Calculated properties

RbH3Te (Pnnm) | DFT (r2SCAN) | mean Bader basin volume V_Bader of Rb: 31.0 Å3 | mean Bader basin volume V_Bader of H: 8.3 Å3 | mean Bader basin volume V_Bader of Te: 52.0 Å3
Bi3SeS3 (P21/m) | r2SCAN+rVV10 | mean Bader basin volume V_Bader of Bi: 23.9 Å3 | mean Bader basin volume V_Bader of Se: 28.4 Å3 | mean Bader basin volume V_Bader of S: 31.4 Å3
La2FeGaO6 (P21/c) | r2SCAN+U | mean Bader basin volume V_Bader of La: 17.4 Å3 | mean Bader basin volume V_Bader of Fe: 7.3 Å3 | mean Bader basin volume V_Bader of Ga: 6.8 Å3 | mean Bader basin volume V_Bader of O: 12.0 Å3
SrNi2Zn (R-3m) | DFT (r2SCAN) | mean Bader basin volume V_Bader of Sr: 21.0 Å3 | mean Bader basin volume V_Bader of Ni: 18.7 Å3 | mean Bader basin volume V_Bader of Zn: 18.6 Å3
K2Mg2SeS2 (C2/m) | r2SCAN+rVV10 | mean Bader basin volume V_Bader of K: 22.3 Å3 | mean Bader basin volume V_Bader of Mg: 6.4 Å3 | mean Bader basin volume V_Bader of Se: 44.5 Å3 | mean Bader basin volume V_Bader of S: 41.7 Å3
La6Co2Ga (Immm) | DFT (r2SCAN) | mean Bader basin volume V_Bader of La: 28.7 Å3 | mean Bader basin volume V_Bader of Co: 22.7 Å3 | mean Bader basin volume V_Bader of Ga: 33.8 Å3
Tl3Sr2CeSe6 (C2/m) | r2SCAN+rVV10 | mean Bader basin volume V_Bader of Tl: 30.0 Å3 | mean Bader basin volume V_Bader of Sr: 19.5 Å3 | mean Bader basin volume V_Bader of Ce: 19.7 Å3 | mean Bader basin volume V_Bader of Se: 35.8 Å3
KAsH (C2/m) | DFT (r2SCAN) | mean Bader basin volume V_Bader of K: 22.4 Å3 | mean Bader basin volume V_Bader of As: 37.3 Å3 | mean Bader basin volume V_Bader of H: 10.3 Å3
AgTeO4 (P21/c) | DFT (r2SCAN) | mean Bader basin volume V_Bader of Ag: 14.8 Å3 | mean Bader basin volume V_Bader of Te: 8.6 Å3 | mean Bader basin volume V_Bader of O: 12.0 Å3
MnFeB3 (Cmcm) | DFT (r2SCAN) | mean Bader basin volume V_Bader of Mn: 8.2 Å3 | mean Bader basin volume V_Bader of Fe: 9.1 Å3 | mean Bader basin volume V_Bader of B: 7.4 Å3
SrZrO3 (Imma) | DFT (r2SCAN) | mean Bader basin volume V_Bader of Sr: 16.6 Å3 | mean Bader basin volume V_Bader of Zr: 9.9 Å3 | mean Bader basin volume V_Bader of O: 14.4 Å3
Cs3H2I (P-3m1) | r2SCAN+rVV10 | mean Bader basin volume V_Bader of Cs: 42.5 Å3 | mean Bader basin volume V_Bader of H: 22.1 Å3 | mean Bader basin volume V_Bader of I: 58.6 Å3
LaAgAl3 (I4mm) | DFT (r2SCAN) | mean Bader basin volume V_Bader of La: 23.5 Å3 | mean Bader basin volume V_Bader of Ag: 30.6 Å3 | mean Bader basin volume V_Bader of Al: 17.1 Å3
Ba5Sb2 (C2/c) | r2SCAN+rVV10 | mean Bader basin volume V_Bader of Ba: 43.3 Å3 | mean Bader basin volume V_Bader of Sb: 57.7 Å3
Sc2ZrPd3 (Cmmm) | DFT (r2SCAN) | mean Bader basin volume V_Bader of Sc: 11.0 Å3 | mean Bader basin volume V_Bader of Zr: 14.4 Å3 | mean Bader basin volume V_Bader of Pd: 24.2 Å3
SrNi2Sn (Pmma) | DFT (r2SCAN) | mean Bader basin volume V_Bader of Sr: 19.2 Å3 | mean Bader basin volume V_Bader of Ni: 15.2 Å3 | mean Bader basin volume V_Bader of Sn: 31.6 Å3
Ti3Nb2Rh (Cmmm) | DFT (r2SCAN) | mean Bader basin volume V_Bader of Ti: 11.3 Å3 | mean Bader basin volume V_Bader of Nb: 21.1 Å3 | mean Bader basin volume V_Bader of Rh: 22.1 Å3
C6H6BrCuNO4 (P2_1/c) | r2SCAN+rVV10 | mean Bader basin volume V_Bader of N: 9.3 Å3 | mean Bader basin volume V_Bader of H: 4.7 Å3 | mean Bader basin volume V_Bader of Cu: 9.9 Å3 | mean Bader basin volume V_Bader of C: 9.5 Å3 | mean Bader basin volume V_Bader of O: 15.0 Å3 | mean Bader basin volume V_Bader of Br: 38.5 Å3
Zr8NiCu3 (P4/mmm) | DFT (r2SCAN) | mean Bader basin volume V_Bader of Zr: 18.3 Å3 | mean Bader basin volume V_Bader of Ni: 19.3 Å3 | mean Bader basin volume V_Bader of Cu: 19.7 Å3
TlFeCr2O8 (C2/m) | r2SCAN+U | mean Bader basin volume V_Bader of Tl: 28.8 Å3 | mean Bader basin volume V_Bader of Fe: 7.4 Å3 | mean Bader basin volume V_Bader of Cr: 7.3 Å3 | mean Bader basin volume V_Bader of O: 16.2 Å3
Zr3Co4As4 (Pm) | DFT (r2SCAN) | mean Bader basin volume V_Bader of Zr: 13.8 Å3 | mean Bader basin volume V_Bader of Co: 13.1 Å3 | mean Bader basin volume V_Bader of As: 20.7 Å3
Hf2Mn2Si2C (C2/m) | DFT (r2SCAN) | mean Bader basin volume V_Bader of Hf: 13.2 Å3 | mean Bader basin volume V_Bader of Mn: 11.5 Å3 | mean Bader basin volume V_Bader of Si: 17.4 Å3 | mean Bader basin volume V_Bader of C: 11.9 Å3
Sc2Rh4Ga3 (C2/m) | DFT (r2SCAN) | mean Bader basin volume V_Bader of Sc: 9.6 Å3 | mean Bader basin volume V_Bader of Rh: 18.8 Å3 | mean Bader basin volume V_Bader of Ga: 13.9 Å3
CaLaGa3O7 (Cmm2) | DFT (r2SCAN) | mean Bader basin volume V_Bader of Ca: 12.8 Å3 | mean Bader basin volume V_Bader of La: 18.9 Å3 | mean Bader basin volume V_Bader of Ga: 8.9 Å3 | mean Bader basin volume V_Bader of O: 15.4 Å3
Ti4Zn3Ga (Pmmm) | DFT (r2SCAN) | mean Bader basin volume V_Bader of Ti: 12.1 Å3 | mean Bader basin volume V_Bader of Zn: 18.3 Å3 | mean Bader basin volume V_Bader of Ga: 20.2 Å3
La2MnNiSi4 (Amm2) | DFT (r2SCAN) | mean Bader basin volume V_Bader of La: 21.3 Å3 | mean Bader basin volume V_Bader of Mn: 13.3 Å3 | mean Bader basin volume V_Bader of Ni: 15.0 Å3 | mean Bader basin volume V_Bader of Si: 19.9 Å3
Ca3Zn4Ge2 (C2/m) | DFT (r2SCAN) | mean Bader basin volume V_Bader of Ca: 14.3 Å3 | mean Bader basin volume V_Bader of Zn: 22.1 Å3 | mean Bader basin volume V_Bader of Ge: 30.3 Å3
Zr3Co2PtAl3 (P-62m) | DFT (r2SCAN) | mean Bader basin volume V_Bader of Zr: 14.5 Å3 | mean Bader basin volume V_Bader of Co: 21.2 Å3 | mean Bader basin volume V_Bader of Pt: 30.6 Å3 | mean Bader basin volume V_Bader of Al: 10.8 Å3
CaCoOS (P63mc) | DFT (r2SCAN) | mean Bader basin volume V_Bader of Ca: 12.6 Å3 | mean Bader basin volume V_Bader of Co: 12.3 Å3 | mean Bader basin volume V_Bader of O: 16.4 Å3 | mean Bader basin volume V_Bader of S: 25.2 Å3
LaTiRh2Al (I-4m2) | DFT (r2SCAN) | mean Bader basin volume V_Bader of La: 21.7 Å3 | mean Bader basin volume V_Bader of Ti: 11.2 Å3 | mean Bader basin volume V_Bader of Rh: 27.4 Å3 | mean Bader basin volume V_Bader of Al: 8.6 Å3
Mg3CoPd2In3 (P-62m) | DFT (r2SCAN) | mean Bader basin volume V_Bader of Mg: 6.3 Å3 | mean Bader basin volume V_Bader of Co: 18.1 Å3 | mean Bader basin volume V_Bader of Pd: 27.6 Å3 | mean Bader basin volume V_Bader of In: 23.6 Å3
Ba3HfIr2O9 (P63/mmc) | DFT (r2SCAN) | mean Bader basin volume V_Bader of Ba: 21.6 Å3 | mean Bader basin volume V_Bader of Hf: 9.7 Å3 | mean Bader basin volume V_Bader of Ir: 11.6 Å3 | mean Bader basin volume V_Bader of O: 12.2 Å3